We ran r2SCAN on monoclinic lithium metavanadate and found that its conduction-band effective mass at 15° from [10−1] is 4.6 mₑ, its electron effective mass along the b axis is 6.5 mₑ and its conduction-band effective mass at 17° from [101] is 9.7 mₑ.
When Cu3MgV4O14 in P1 is calculated with r2SCAN, the electron mass 2° off the c-axis is 2.5 mₑ, the conduction-band effective mass at 2° from [1−10] is 3.4 mₑ and the conduction-band effective mass at 18° from [110] is 15 mₑ.
We ran r2SCAN on N5Sr5V in Pbcm and found that its electron effective mass along the b axis is 0.50 mₑ, its m_e*[001] is 0.59 mₑ and its effective mass of electrons along the crystallographic a axis is 0.66 mₑ.
When CuCdPdO4 in Imma is calculated with r2SCAN, the m_e*[001] is 0.36 mₑ, the effective mass of electrons along the crystallographic a axis is 0.42 mₑ and the electron effective mass along the b axis is 0.71 mₑ.
When orthorhombic calcium metatantalate is calculated with r2SCAN, the electron effective mass along the b axis is 0.87 mₑ, the effective mass of electrons along the crystallographic a axis is 1.5 mₑ and the m_e*[001] is 7.2 mₑ.
When Cl5FeI in C2/c is calculated with r2SCAN+U+rVV10, the electron effective mass in a direction tilted 5 degrees from the perpendicular to the ab plane is 0.57 mₑ, the electron effective mass along the b axis is 6.8 mₑ and the electron mass 5° off the a-axis is 12 mₑ.
We ran r2SCAN+rVV10 on Ag2Cl6IrTl in R-3 and found that its m_e* (∥ ab) is 0.96 mₑ and its m_e*[001] is 1.0 mₑ.
We ran r2SCAN+U on Ba2CrNbO6 in P63/mmc and found that its m_e* (∥ ab) is 1.0 mₑ.
When As2O3 in P21 is calculated with r2SCAN+rVV10, the electron mass 15° off the a-axis is 0.83 mₑ, the electron effective mass in a direction tilted 15 degrees from the perpendicular to the ab plane is 1.4 mₑ and the electron effective mass along the b axis is 7.1 mₑ.
We ran r2SCAN+U+rVV10 on Cl5MnNa2 in Cmcm and found that its electron effective mass along the b axis is 8.3 mₑ, its m_e*[001] is 10 mₑ and its effective mass of electrons along the crystallographic a axis is 45 mₑ.
We ran r2SCAN+U+rVV10 on Br4KTi in P-1 and found that its m_e*[001] is 11 mₑ.
We ran r2SCAN on LaLi2O2Se2Tb in P4mm and found that its m_e* (∥ ab) is 1.5 mₑ and its m_e*[001] is 0.83 mₑ.
When BaCoO5Ru in P-1 is calculated with r2SCAN+U, the electron mass 13° off the c-axis is 0.66 mₑ, the electron mass 6° off the a-axis is 1.2 mₑ and the m_e* at 2° from the (010) plane normal is 32 mₑ.
When BeK4P2 in R-3m is calculated with r2SCAN+rVV10, the m_e* (∥ ab) is 0.33 mₑ and the m_e*[001] is 0.35 mₑ.
When CsKV2Cl8 in R-3 is calculated with r2SCAN+U+rVV10, the m_e* (∥ ab) is 19 mₑ and the m_e*[001] is 17 mₑ.
We ran r2SCAN+U+rVV10 on Co3(PO4)2·8H2O in C2/m and found that its electron mass 3° off the c-axis is 48 mₑ.